Simulation summary

MnAlO(PO4) [P2_1/c] by r²SCAN+U => hole mass (at 12° from [101]) 8.6 m_e, hole mass (at 3° from [10−1]) 35 m_e
Ba2Pt3ZnGa4 [P-4m2] by DFT-r2SCAN => permittivity at 633 nm (ε1) -5.9, permittivity at 633 nm (ε2) 16